First-principles data

mTASK predicts that Zn$_{3}$Ga$_{3}$Si$_{2}$TaO$_{14}$ (P321, no. 150) has an electron effective mass of 0.37 mₑ.

DFT-PBEsol predicts that VTa$_{2}$ (I4/mmm, no. 139) (remark: without LO-TO splitting) has a top zone-centre optical mode of 217 cm^-1.

DFT-PBEsol predicts that RuV$_{2}$TiN$_{2}$ (Imm2, no. 44) (remark: doubtful) has a room-temperature resistivity of 94 uOhm cm.

DFT-PBEsol gives InAu$_{2}$ (Fd$\bar{3}$m, no. 227) (remark: doubtful) an average DOS within approximately ±0.2 eV of the Fermi level of 0.449 states/eV per atom.

HSEsol gives Zr4TiAg (P4/mmm) a computed bandgap energy of 0.0 eV.

r2SCAN+rVV10+SOC gives Nb10SnPb (C2/m) a volume per atom of 19 A^3/atom.

MACE-MPA-0 (machine-learned potential) gives perovskite RuYO$_{3}$ (remark: without LO-TO splitting) a top zone-centre optical mode of 512 cm^-1.

PBEsol+D3 gives Pb$_{2}$RbCsI$_{6}$ (Pmn2$_{1}$, no. 31) (remark: doubtful: it includes the strain energy of another functional's geometry) an E$_{f}$ of -1.5 eV/atom.

AM05 predicts that Al$_{3}$CuSc$_{3}$Ge$_{2}$ (P$\bar{6}$2m, no. 189) has an E$_{f}$ of -0.7 eV/atom.

DFT-HSE06 predicts that HgMnCl$_{2}$ (C2/m, no. 12) has a largest on-site spin moment of 4.622 μ_B.

GW (G₀W₀@r2SCAN) predicts that Zn$_{4}$PbTe$_{5}$ (Imm2, no. 44) has a computed E$_{g}$^dir of 2.137 eV.

DFT-r2SCAN gives K$_{3}$SeO$_{4}$H (P$\bar{4}$3m, no. 215) (remark: doubtful: two programs disagree under PBEsol) an electron effective mass of 1.69 mₑ.

DFT-PBEsol gives Ga$_{3}$AlPBiAs$_{2}$ (Pm, no. 6) an average DOS within approximately ±0.4 eV of the Fermi level of 0.038 states/eV per atom, a VRH shear modulus G of 36.33 GPa, a Hill Young's modulus E$_{H}$ of 91.59 GPa, a largest normal-mode wavenumber at the simulation cell's Brillouin-zone center of 395.1 cm^-1, a ΔH$_{mix}$ relative to Ga$_{3}$AlPAs$_{3}$ (Pmm2) and Ga$_{3}$AlPBi$_{3}$ (Pmm2) of 33.41 meV/atom and a Poisson's ratio (Hill) of 0.260.

DFT-r2SCAN gives MoLiNa$_{2}$F$_{6}$ (Fm$\bar{3}$m, no. 225) a largest on-site spin moment of 1.930 μ_B.

DFT-PBEsol predicts that Al$_{2}$Fe$_{2}$YC (P4/mmm, no. 123) has a volume per atom of 13 A^3/atom.

MACE-MPA-0 (machine-learned potential) gives Au$_{2}$Pt$_{2}$Mo (P$\bar{3}$m1, no. 164) (+1% uniaxial strain along [1-100]) an E$_{strained}$ − E$_{unstrained}$ of 0.761 meV/atom and a uniaxial stress σ (positive in tension) of 1.472 GPa.

DFT-PBEsol predicts that SnAu$_{2}$S$_{3}$ (Cc, no. 9) (remark: doubtful) has a static ε$_{r}$ of 19.

PET-MAD-S 1.6 (machine-learned potential) gives ordered Ag2TiSe0.5S0.5Te2 (No. 8) (remark: doubtful: the cell and its end members may not have kept one structure) a ΔH$_{mix}$ relative to Ag$_{2}$TiSeTe$_{2}$ (Cmc21) and Ag$_{2}$TiSTe$_{2}$ (Cmc21) of 17.74 meV/atom.

DFT-HSE06 gives Al$_{5}$AuLa (P4/mmm, no. 123) (remark: doubtful: it includes the strain energy of another functional's geometry) an E$_{f}$ of -0.4 eV/atom.

HSE12s gives Al$_{2}$In$_{3}$SbSe$_{6}$ (C2/m, no. 12) a computed E$_{g}$^dir of 0.552 eV.

mTASK predicts that InGeS$_{3}$ (P$\bar{3}$1m, no. 162) has an electron effective mass of 0.24 mₑ.

DFT-PBEsol gives ScInAl2N4 (Cm) a K$_{0}$ of 213 GPa.

DFT-r2SCAN gives TaWSi2C4 (P3m1) an E$_{f}$ of 0.0 eV/atom.

DFT-HSE06 gives Li2AlRhO4 (P2/m) (remark: without LO-TO splitting) a top zone-centre optical mode of 648 cm^-1.

DFT-HSE06 predicts that HgCa (Cmcm, no. 63) (remark: without LO-TO splitting) has a top zone-centre optical mode of 160 cm^-1.

PET-MAD-S 1.6 (machine-learned potential) predicts that Al$_{2}$Hf$_{4}$CN (P$\bar{3}$m1, no. 164) has an E$_{f}$ of -1.0 eV/atom.

DFT-r2SCAN gives W$_{3}$Zr$_{2}$N$_{5}$ (P$\bar{6}$m2, no. 187) a mass density of 12.18 g/cm3, an avg. NN distance r$_{NN}$ of 2.191 Å, a lattice parameter a of 2.935 Å, a lattice constant c of 14.70 Å and an average distance from the Zr site to its 6 nearest neighbors of 2.378 Å.

r2SCAN+D3(BJ) predicts that SrCaI4 (P2/m) has a lowest Γ-point phonon frequency excluding acoustic modes (imaginary reported as negative) of 37.34 cm^-1.

SCAN+rVV10 gives ZrHf$_{4}$S$_{9}$Te (P3m1, no. 156) an average DOS within approximately ±0.4 eV of the Fermi level of 0.181 states/eV per atom.

DFT (LDA) gives Zn$_{4}$SSe$_{2}$Te (I$\bar{4}$2m, no. 121) (-3% uniaxial strain along [001]) an E$_{strained}$ − E$_{unstrained}$ of 3.337 meV/atom and a uniaxial stress σ (positive in tension) of -1.487 GPa.

PET-OMAD-S (machine-learned potential) gives Al$_{3}$GaInN$_{5}$ (R3m, no. 160) (remark: without LO-TO splitting) a top zone-centre optical mode of 824 cm^-1.

DFT-PBEsol predicts that Ru$_{2}$Si (P$\bar{6}$2m, no. 189) (remark: without LO-TO splitting) has a top zone-centre optical mode of 469 cm^-1.